Calculated properties

With DFT (r2SCAN), we obtain for an In atom (with a share of the trapped electrons; neighbours O at 2.13, 2.16, 2.22 and 2.23 Å; nearest metal Ga at 2.68 Å; 1.6 Å from the defect) at an O vacancy (charge 0; the missing O was bonded to 2 In and 1 Ga; nearest metals In at 1.6 Å, Ga at 1.6 Å, In at 2.3 Å, In at 3.2 Å and Ga at 3.5 Å) in amorphous ternary oxide containing indium and gallium in a mole ratio of 3 to 1 (remark: such values missed their lab check, which had only other elements; a learned potential made the glass) a ¹¹⁵In nuclear quadrupole coupling constant (C_Q) of -151 MHz and a ηQ of 0.68.
Calculations on an In atom (bonded to 5 O; 3.85 Å from the defect) at an O vacancy (charge +2; the missing O was bonded to 1 In and 2 Zn; nearest metals In at 2.2 Å, Zn at 2.3 Å, Zn at 2.5 Å, In at 3.2 Å and In at 3.7 Å) in amorphous ternary oxide containing indium and zinc in a mole ratio of 5 to 1 with LAK on r2SCAN geometries (remark: such values missed their lab check, which had only other elements; a learned potential made the glass) yield a ¹¹⁵In nuclear quadrupole coupling constant (C_Q) of 199 MHz.
With LAK on r2SCAN geometries, we obtain for an In atom (neighbours O at 2.14, 2.14, 2.22, 2.22 and 2.53 Å; H at 1.91 Å; nearest metal Ga at 3.00 Å; 1.91 Å from the defect) at an O vacancy holding two H (charge 0; as two H on metals; the missing O was bonded to 2 In and 1 Ga; nearest metals Ga at 2.0 Å, In at 2.0 Å, In at 2.2 Å, Ga at 3.2 Å and Ga at 3.4 Å) in amorphous In-Ga-Zn oxide (In:Ga:Zn = 3:2:1) (remark: such values missed their lab check, which had only other elements; a learned potential made the glass; the sign means little, as η is near 1) a ¹¹⁵In nuclear quadrupole coupling constant (C_Q) of 103 MHz and a ηQ of 0.96.
With HSE06 on r2SCAN geometries, we obtain for an In atom (bonded to 5 O; 3.57 Å from the defect) at an O vacancy (charge 0; the missing O was bonded to 3 In; nearest metals In at 1.7 Å, In at 1.9 Å, In at 2.0 Å, In at 3.6 Å and Zn at 3.7 Å) in amorphous mixed oxide of indium, gallium and zinc in the atomic proportions 3:1:1 (remark: such values missed their lab check, which had only other elements; a learned potential made the glass) a ¹¹⁵In nuclear quadrupole coupling constant (C_Q) of -214 MHz.
Calculations on an In atom (bonded to 6 O at 2.10 to 2.25 Å) in amorphous mixed oxide of indium, gallium and zinc in the atomic proportions 1:4:1 (defect-free, melt-quenched sample 4) with DFT (r2SCAN) (remark: such values missed their lab check, which had only other elements; a learned potential made the glass) yield a ¹¹⁵In nuclear quadrupole coupling constant (C_Q) of -60 MHz and a ηQ of 0.48.
Calculations on an In atom (with a share of the trapped electrons; neighbours O at 2.09, 2.12, 2.12 and 2.20 Å; nearest metal Ga at 2.81 Å; 2.05 Å from the defect) at an O vacancy with one H 2.5 Å away (charge -1; as H on metal; the missing O was bonded to 3 In and 1 Ga; the metals nearest to the vacant site are Ga at 1.6 Å, In at 2.1 Å, In at 2.2 Å, In at 2.4 Å and In at 3.6 Å) in amorphous mixed oxide of indium, gallium and zinc in the atomic proportions 10:1:1 with DFT (r2SCAN) (remark: such values missed their lab check, which had only other elements; a learned potential made the glass; the structure isn't a minimum in HSE06; metals trap two of the electrons, and in HSE06 such forms are almost never as stable as charge +1) yield a ¹¹⁵In nuclear quadrupole coupling constant (C_Q) of 209 MHz and a ηQ of 0.15.
Calculations on an In atom (neighbours O at 2.02, 2.05, 2.09 and 2.12 Å; nearest metal Zn at 3.06 Å; 2.63 Å from the defect) at an O vacancy (charge +2; the missing O was bonded to 1 In, 1 Ga and 2 Zn; nearest metals Zn at 2.6 Å, In at 2.6 Å, Ga at 2.7 Å, Zn at 2.8 Å and Ga at 3.2 Å) in amorphous mixed oxide of indium, gallium and zinc in the atomic proportions 1:1:4 with LAK on r2SCAN geometries (remark: such values missed their lab check, which had only other elements; a learned potential made the glass) yield a ¹¹⁵In nuclear quadrupole coupling constant (C_Q) of 268 MHz and a ηQ of 0.37.
With LAK on r2SCAN geometries, we obtain for an In atom (bonded to 5 O; 2.68 Å from the defect) at an O vacancy holding one H (charge +1; as H on metal; the missing O was bonded to 3 In and 1 Zn; nearest metals In at 2.0 Å, Zn at 2.2 Å, In at 2.2 Å, In at 2.7 Å and Zn at 3.3 Å) in amorphous ternary oxide containing indium and zinc in a mole ratio of 2 to 1 (remark: such values missed their lab check, which had only other elements; a learned potential made the glass) a ¹¹⁵In nuclear quadrupole coupling constant (C_Q) of 135 MHz.
With HSE06 on r2SCAN geometries, we obtain for an In atom (bonded to 6 O at 2.12 to 2.36 Å) in amorphous ternary oxide containing indium and gallium in a mole ratio of 1 to 1 (defect-free, melt-quenched sample 6) (remark: such values missed their lab check, which had only other elements; a learned potential made the glass) a ¹¹⁵In nuclear quadrupole coupling constant (C_Q) of 248 MHz.
With DFT (r2SCAN), we obtain for an In atom (bonded to 5 O; to 6 O without the defect; 2.34 Å from the defect) at an O vacancy (charge +2; the missing O was bonded to 4 In; nearest metals In at 2.0 Å, In at 2.3 Å, In at 2.3 Å, In at 2.4 Å and Ga at 3.8 Å) in amorphous mixed oxide of indium, gallium and zinc in the atomic proportions 2:3:1 (remark: such values missed their lab check, which had only other elements; a learned potential made the glass; includes a lasting rearrangement of the glass) a ¹¹⁵In nuclear quadrupole coupling constant (C_Q) of -97 MHz and a ηQ of 0.74.
Calculations on an In atom (bonded to 6 O at 2.05 to 2.57 Å) in amorphous mixed oxide of indium, gallium and zinc in the atomic proportions 4:1:1 (defect-free, melt-quenched sample 5) with HSE06 on r2SCAN geometries (remark: such values missed their lab check, which had only other elements; a learned potential made the glass; the sign means little, as η is near 1) yield a ¹¹⁵In nuclear quadrupole coupling constant (C_Q) of -232 MHz.
Calculations on an In atom (bonded to 6 O at 2.11 to 2.26 Å) in amorphous ternary oxide containing indium and gallium in a mole ratio of 2 to 1 (defect-free, melt-quenched sample 3) with DFT (r2SCAN) (remark: such values missed their lab check, which had only other elements; a learned potential made the glass) yield a ¹¹⁵In nuclear quadrupole coupling constant (C_Q) of 149 MHz and a ηQ of 0.73.